DFT results

Q: What does HSE06+D3(BJ) give for Se3S5 (P1) (remark: doubtful: it includes the strain energy of another functional's geometry)?
A: The ΔE_mix vs. C2/c Se and C2/c S is 30.66 meV per atom.